First-principles data

Zn0.375Cd0.625Se/CdS on Zn0.625Cd0.375Se(001); HSE06 + SOC; CBO (CdS relative to Zn0.375Cd0.625Se) -0.121 eV; VBO (Zn0.375Cd0.625Se relative to CdS) 0.622 eV; computed band gap of Zn0.375Cd0.625Se 1.60 eV; computed band gap of CdS 2.10 eV